Calculated properties

rock-salt rubidium bromide (space group Fm-3m), neutral Rb(i) center, periodic cell with 32 atoms / DFT (PBEsol) (remark: doubtful: the moment doesn't fit the electron count, so bands are partly filled on this k-mesh) / total magnetic moment per cell 0.750 Bohr magnetons / maximum local spin moment 0.010 Bohr magnetons
AgAl (space group P-6m2), Si(Al) center, 8.33% Si-doped, under -0.8% (0001) epitaxial strain / DFT (LDA) / a-axis length 2.874 angstrom / cell length c 4.366 angstrom / average distance from the dopant site to its 12 nearest neighbors 2.804 angstrom / relative change in mean atomic volume 0.084 %
(110) zinc-blende aluminum phosphide surface, slab thickness = 9.7 Å / MS2 / calculated bandgap 1.39 eV [measured: bulk AlP (zincblende, F-43m): band gap = 2.4 eV (indirect)]
AlIn3N4 (space group P-43m) / DFT (PBEsol) / bulk modulus K 150 GPa
PtNiSi2 (space group Pmn21), (100) surface, 3.5 Å film / DFT (PBEsol) (remark: doubtful) / near-Fermi-level density of states (DOS, window half-width ≈ 0.4 eV) 0.620 states/eV per atom
Ti4IrNi3Si4 (space group Pm) / DFT (LDA) / near-Fermi-level density of states (DOS, window half-width ≈ 0.4 eV) 0.628 states/eV per atom
(0001) alpha-titanium surface (space group P6_3/mmc), slab thickness = 4.6 Å / DFT (r2SCAN) / surface energy σ 2.08 J m⁻² [measured: Ti (P63/mmc): mean surface energy = 1.7 J/m²]
Ca2CrWO8 (space group I-4m2) / DFT (r2SCAN) / calculated bandgap 3.15 eV
Si13C3 (space group Pm) / DFT (PBE) / near-Fermi-level density of states (DOS, window half-width ≈ 0.4 eV) 0.111 states/eV per atom
(100) RuNiSnSi surface (space group Pmn2_1), slab thickness = 7.4 Å / DFT (PBE) / surface energy σ 1.63 J m⁻²
Hf2Se3S, two-dimensional structure / DFT (PBEsol) / ionization potential (IP) 5.60 eV
potassium phosphide (K3P) (space group P6_3/mmc), (0001)-oriented surface, slab thickness = 15.2 Å / PBE0@PBE / calculated smallest valence-to-conduction band gap at the same k-point 1.475 eV